DFT results

Compound & Space group & Case & Theory & Remark & Result \\
\hline
reaction Ru(EtCp)2* → Ru(cyclo[C(CHCH3)CHCHCHCH])(EtCp)* + H* on Al-terminated RuAl(100) precovered with 6.2 CH3 per nm² & - & A = 1.61 nm² & harmonic transition-state theory on optB88-vdW//rev-vdW-DF2 & the same calculation in rev-vdW-DF2 missed its lab check on clean surfaces' barriers; may be too fast, as any rise to the separated fragments isn't counted & log₁₀ of the forward rate constant k$_f$ (s⁻¹) at 200 °C -3.1; log₁₀ of the forward rate constant k$_f$ (s⁻¹) at 300 °C -0.3; log₁₀ of the forward rate constant k$_f$ (s⁻¹) at 400 °C 1.8; log₁₀ of the reaction probability per gas-surface collision at 300 °C, without blocking by the layer -10.2 \\
otherwise clean GaSb(110) surface & - & reaction AsH3(g) + Cl* → AsH2* + HCl(g) (exchange with a surface group; the molecule's H atom bonds to the surface group's Cl atom, and the rest of the molecule stays on the surface) at a surface Ga atom, Sb-H at a neighbouring site, 1.58 nm² periodic surface cell & RPBE//r2SCAN+rVV10 & not checked against measurements & E$_a$ from the adsorbed state 0.71 eV; energy of the transition state above the separated reactants 0.59 eV; E$_b$,rev referenced to the adsorbed products 0.05 eV; overall energy barrier including desorption (largest rise from any state to a later one) 0.71 eV \\
a shorted capacitor of polar (Pca21) Hf0.5Zr0.5O2 (111) between Rh(111) electrodes & - & 6 cation planes thick, ordered alloy, fcc Rh strained to fit the film, abrupt single-domain model, polarization counted from cubic fluorite, with 1/2 N added for each outermost cation at its top interface & LDA on r2SCAN+rVV10 geometries & not checked against measurements & ΔΦ$_{Bn}$ (mean of top and bottom interfaces, up minus down polarization) -0.16 eV; energy per unit area for upward polarization relative to downward -0.26 J/m² \\
encounter complex in the gas-phase protolytic reaction of Ta(NH$_2$)$_3$Br$_2$ with NH$_3$ yielding Ta(NH$_2$)$_4$Br and HBr & - & multiplicity: singlet & ωB97X-D3(BJ) & - & distance between the Ta and Br atoms whose bond is broken in the reaction 2.59 angstrom; bond order (Mayer) of the Ta–Br bond broken on going from reactants to products 0.85; distance between the H and N atoms whose bond is broken in the reaction 1.02 angstrom; bond order (Mayer) of the H–N bond broken on going from reactants to products 0.96; d(Ta–N) for the bond formed by the reaction 2.36 angstrom; Ta-N Mayer bond order (bond formed by the reaction) 0.41 \\
Ru replacing Ti at the (131) twin boundary of C54-type TiSi$_2$ & - & 1.37 solutes/nm², a < b < c setting & RPBE & not checked against measurements & ΔE$_{seg}$, most stable site, referenced to the like site in bulk TiSi$_2$ (negative for binding) -0.27 eV \\
bare Cu(111) slab & - & Cl atom (bonded to 3 Cu of the surface; one of 2 alike) of the adsorbed product of the step MoCl4* → MoCl3* + Cl* (earlier: MoCl5 dissociates at its bond to Cl), coverage 1.14 × 10¹⁴ cm⁻² & r2SCAN+rVV10 & the product may have lower forms & minimum Cl–Cu bond distance to the substrate 2.36 angstrom; longest adsorbate–surface Cl–Cu bond 2.37 angstrom; height z (z = 0 at the top heavy atom of the adsorbate-free surface) 1.9 angstrom \\
hydroxylated α-cristobalite SiO$_2$(101) with 4.9 single silanols per nm² & - & reaction O-AlMe(OiPr)* + OH → O-Al(OH)(OiPr)* + Me (ligand's substitution by a radical; following O-H* + AlMe2(OiPr) → O-AlMe(OiPr)* + CH4; the grafted Al is bonded to one O and one OH of the surface), surface supercell of 1.63 nm² & RPBE//r2SCAN+rVV10 & not checked against measurements; an electron probably moves on adsorption; the surface has already gained unpaired spins & adsorption energy before reaction (negative if bound) -1.59 eV \\
MgO & Fm-3m & C on O's site, net spin 2 μB at charge +2 and 3 μB at charge +1 & HSE & one charge is never the lowest (negative U) & (+2/+1) double donor level above the valence band 1.25 eV; (+2/+1) double donor level below the conduction band 5.29 eV \\
one extra Ir atom in amorphous SiC:H containing 42% H & - & charge q = +1, E$_F$ − E$_{VBM}$ = E$_g$/2, mean of the per-cell minimum-energy sites & HSE06 on r2SCAN geometries & not checked against measurements; the glass is a bond-switching model & dissolution energy with respect to a free Ir atom -4.86 eV \\
B at the Σ3 (110) twist grain boundary in bcc W & - & interstitial, 1.17 solute atoms per nm² & PBEsol + Landauer transport & the same calculation in r2SCAN missed its lab check on pure metals' clean boundaries; the functionals differ widely on the added resistance; may not be converged & increase in resistance-area product over the clean boundary -0.080 fΩ m²; resistance–area product (RA) 1.27 fΩ m²; mean probability of electron backscattering at the interface 52.9 %; Landauer conductance per unit cross-sectional area 0.4166 ×10¹⁵ S/m² \\
H-H bond scission in adsorbed H$_2$ to give 2 H* on Ru(0001) precovered by 11.8 F nm⁻² & - & A = 1.02 nm² & rev-vdW-DF2 & this method missed its lab check on clean surfaces' barriers & activation barrier relative to the adsorbed reactant 0.57 eV; reverse activation energy relative to the separately adsorbed products 0.67 eV; saddle-point energy with respect to the gaseous reactant 0.51 eV \\
Si & Fd-3m & Se on Si's site at the Frank partial of interstitial type, Burgers vector 1/3⟨111⟩, line along ⟨110⟩, fault plane (111), core structure: 5/7 ring, with every atom fourfold, one defect per 15.4 Å of line & HSE06 on r2SCAN geometries & not checked against measurements & ground-state charge of the core-segregated defect with E$_F$ at the middle of the band gap 0.00 e; most stable charge state in the bulk with the Fermi level at mid-gap 1 e; charge transition level ε(+2/+1) at the dislocation core, relative to the bulk VBM 0.23 eV; charge transition level ε(+1/0) at the dislocation core, relative to the bulk VBM 0.30 eV; bulk defect level (+2/+1) above E$_v$ 0.56 eV; bulk defect level (+1/0) above E$_v$ 0.92 eV \\
ordered In$_{0.75}$Al$_{0.25}$As & P$\bar{4}$3m & Gd-for-In substitution (Gd$_\text{In}$), ordered alloy, at the chemical-potential limit that minimizes the defect formation energy, μ_Gd = -2.92 eV and μ_In = 0 eV referenced to the elements & r2SCAN+rVV10 with HSE06 band edges & the guest's 4f shell is frozen; not checked against measurements & defect formation energy of the 0 charge state for E$_F$ at the valence band edge 1.83 eV; formation energy with the Fermi level at midgap 1.83 eV \\
cubic CeO$_2$ & - & Ti-for-Ce substitution (Ti$_\text{Ce}$) & DD-RSH-CAM & this charge state isn't settled & closest titanium–oxygen distance, charge state +4 1.89 angstrom; off-center distance of the Ti dopant, charge state +4 0.76 angstrom \\
ferroelectric orthorhombic HfO$_2$ & - & Mg-for-Hf substitution paired with a Si-for-Hf substitution (Mg$_\text{Hf}$–Si$_\text{Hf}$), charge -3, spin 1/2, about C1 symmetry, nucleus: Hf with 7 O at 2.08 to 2.21 Å, 3.3 Å from the atom with the most spin & PBEsol on HSE06 geometries & the electron may be partly the host's own & integrated spin magnetization in the atom's Voronoi volume 0.006 electrons \\
ordered Hf$_{0.5}$Zr$_{0.5}$O$_2$ & P$\bar{1}$ & Re-for-Hf substitution (Re$_\text{Hf}$), alloy with an ordered atomic arrangement & r2SCAN with HSE06 band edges & a further charge may be stable & highest stable charge q 3 e; lowest stable charge state q -3 e \\
reaction Al(CH3)2Cl* → Al(CH3)Cl* + CH3* on Al-terminated γ-TiAl(110) precovered with 4.4 N(CH3)2 per nm² & - & A = 1.37 nm² & RPBE//rev-vdW-DF2 & - & saddle-point energy with respect to the gaseous reactant 2.79 eV \\
non-crystalline In–Ga–Zn oxide with [In]:[Ga]:[Zn] = 5:1:6 & - & In atom (bonded to 4 O; to 5 O without the defect; 2.74 Å from the defect) at interstitial H (charge -1; as a hydroxyl; nearest metals Zn at 2.2 Å, Zn at 2.4 Å, In at 2.5 Å, Zn at 2.7 Å and In at 2.7 Å) & r²SCAN & not checked against measurements; a learned potential made the glass; it may ionize in a larger cell; metals trap two of the electrons, and in HSE06 such forms are almost never as stable as charge +1; without the cell's charged background, about 0.2 eV higher per unit of positive charge; with the core hole its sign may differ & initial-state In 1s binding energy relative to the average for indium in the defect-free film 0.43 eV; initial-state In 1s core-level shift (CLS) from the same atom's binding energy in the pristine structure 0.26 eV \\
hexagonal La$_2$O$_3$ & P$\bar{3}$m1 & N-for-O substitution paired with a N-for-O substitution (N$_\text{O}$–N$_\text{O}$), charge +2, spin 1, on the O site with 6 La at a mean 2.73 Å and the O site with 4 La at a mean 2.39 Å, about Cs symmetry, nucleus: N with 1 N at 1.26 Å and 3 La at 2.46 to 2.61 Å, part of the defect, 1.26 Å from the atom with the most spin & HSE & - & ¹⁴N isotropic hyperfine coupling constant 8.44 MHz; ¹⁴N anisotropic hyperfine constant b (A∥ = a + 2b) -10.5 MHz; integrated spin magnetization in the atom's Voronoi volume 0.809 electrons; PAW-sphere s spin population of the atom 0.015 electrons; p-projected spin magnetization within the atom's PAW sphere 0.497 electrons \\
aluminum nitride AlN & - & Y-for-Al substitution paired with the N self-interstitial (Y$_\text{Al}$–N$_\text{i}$), charge state +3, C1 symmetry & HSE06 at r2SCAN's lattice & the structure may be metastable in r2SCAN & shortest N–N bond length at the defect 1.242 angstrom \\
hydrolytic cleavage of the gallium–nitrogen bond of the GaN model compound GaF$_2$(H$_2$O)-NHGa(OH)$_2$(H$_2$O) by H2O in an aqueous medium & - & hydrolysis in pure H₂O, 3 explicit waters in addition to the reactants & B3LYP-D4/C-PCM & this method missed its lab check; the metal has fewer neighbors than in many solids, so may react far more easily than its film; the metal may hold too few waters; ωB97M-V's barriers on metals are below measured ones; forms with a further bridge, which can be much lower, were left out & increase in Gibbs energy at 25 °C across the pair of points setting the barrier in ωB97M-V 55.7 kJ/mol \\
gas-phase ligand-exchange TS for Ga(C$_2$H$_5$)$_3$ + SiCl(CH$_3$)$_3$ → Ga(C$_2$H$_5$)$_2$Cl + Si(CH$_2$CH$_3$)(CH$_3$)$_3$ & - & singlet pathway & ωB97X-D3(BJ) & - & breaking gallium–carbon bond distance 2.04 angstrom; Mayer bond order of the breaking Ga–C bond 0.78; breaking silicon–chlorine bond distance 2.55 angstrom; Mayer bond order of the breaking Si–Cl bond 0.52; forming Ga–Cl bond length 2.41 angstrom; Mayer bond order of the incipient Ga···Cl bond 0.49 \\
rutile GeO2 & P42/mnm & Y on Ge's site, net spin 1 μB at charge 0 and 0 μB at charge -1 & HSE & such energies were too low in their lab check & vertical emission energy for recombination of a conduction band electron with the defect in charge state 0 2.09 eV; vertical valence-band-to-defect transition energy, initial charge 0 1.68 eV \\
adsorbate-free β-Ga$_2$O$_3$(010) & - & C atom (bonded to O and 2 C, and to O of the surface) of intact adsorbed hexafluoroacetylacetone (enol), coverage 0.73 × 10¹⁴ cm⁻² & r2SCAN+rVV10 & the surface is metastable, as it has a lower form; at best metastable, as a reacted form is lower; a bond of the surface opens & carbon–oxygen bond length 1.43 angstrom; lower end of the C–C bond-length range 1.51 angstrom; longest C–C bond length 1.55 angstrom; adsorbate–surface C–O bond length 1.38 angstrom; height z (z = 0 at the top heavy atom of the adsorbate-free surface) 1.6 angstrom \\